At the TPSS level, B1 zinc selenide shows a density of states within about 0.2 eV of the Fermi energy of 0.233 states/eV per atom and a mean carrier speed at the Fermi energy of 4.751 10⁵ m/s.
At the DFT-PBEsol level, B2 nickel monoaluminide [Pm3̄m, no. 221] ((111) biaxial strain, ε = +0.8%) shows a density of states within about 0.2 eV of the Fermi energy of 0.415 states/eV per atom, a mean carrier speed at the Fermi energy of 7.348 10⁵ m/s, a strain energy per atom of 1.698 meV/atom and a ⟨σ_∥⟩ (tension positive) of 2.990 GPa.
According to DFT-r2SCAN, ordered NiGe₀.₅Si₀.₅ [Pmn2₁, no. 31] (uniaxial strain ∥ [100]: -2%) has a density of states within about 0.2 eV of the Fermi energy of 0.272 states/eV per atom.
At the DFT-PBEsol level, AlScY₆N₈ [C2/m, no. 12] (uniaxial strain ∥ [001]: -2%) (remark: doubtful: the gap is so narrow that the bands may be crossed or inverted) shows a calculated E_g^dir of 0.377 eV.